* gallium arsenide (GaAs), B–Zn complex (B$_{Ga}$–Zn$_{Ga}$), defect charge of -1: DFT (r2SCAN) Bader charge of As (one atom 1.2 Å from the defect's centre) -0.54 e, Bader charge of As (mean over 2 atoms 2.9 Å from the defect's centre) -0.54 e, Bader charge of As (mean over 2 atoms 3.2 Å from the defect's centre) -0.68 e, Bader charge of Ga (mean over 4 atoms 3.4 Å from the defect's centre) 0.66 e, Bader charge of As (one atom 3.9 Å from the defect's centre) -0.54 e, Bader charge of As (one atom 4.2 Å from the defect's centre) -0.67 e